Calculated properties

Formula, System, Method, Si-Cl distance at the transition state (a bond that the reaction forms) [Å], H-H distance at the transition state (a bond that the reaction forms) [Å], Cl-H distance at the transition state (a bond that the reaction breaks) [Å], Si-H distance at the transition state (a bond that the reaction breaks) [Å], Lower bound on the transition state's imaginary frequency [cm-1]
"(2×1) Si(100) with H on every dimer atom, one each", "etch step (*Si)2(*SiH)SiH + HCl(g) → (*Si)2(*SiH)SiCl + H2(g) (HCl replacing H), simulation cell with a 1.18 nm² cross-section parallel to the surface", r²SCAN+rVV10, 2.68, 0.86, 1.82, 1.76, 606